Calculated properties

formula & space group & theory & rigidity modulus [GPa] & elastic modulus [GPa] \\
\hline
cubic garnet Li3Nd3Te2O12 & - & DFT-r2SCAN & 70 & 176 \\
MnAs2O6 & P-31m, no. 162 & DFT-r2SCAN & 75 & 194 \\
ZrPd6Cu & P4/mmm, no. 123 & DFT-r2SCAN & 54 & 147 \\
Ba5Sb2O2 & P4/mmm, no. 123 & DFT-r2SCAN & 17 & 44 \\